Calculated properties

formula & method & remark & log10 of the forward rate constant in s⁻¹ at 200 °C, per site at unit coverages & log10 of the forward rate constant in s⁻¹ at 300 °C, per site at unit coverages & log10 of the forward rate constant in s⁻¹ at 400 °C, per site at unit coverages & log₁₀(k_−1/s⁻¹), reverse step, per site with θ = 1 for each reacting adsorbate, T = 300 °C \\
\hline
surface reaction MoHO$_2$Br(ads) + H(ads) → MoO$_2$Br(ads) + H$_2$(ads) on Mo(110) & harmonic transition-state theory on rev-vdW-DF2 & this method missed its lab check on barriers & 1.5 & 3.7 & 5.2 & 10.3 \\
the reaction RuCl2(CO)3* + AlH2* → RuCl(CO)3* + AlH2Cl* on Ru(0001) & harmonic transition-state theory on optB88-vdW//rev-vdW-DF2 & the same calculation in rev-vdW-DF2 missed its lab check on barriers; the barrier may be too low, as DFT didn't follow the whole path & 10.2 & 10.6 & 10.9 & 2.0 \\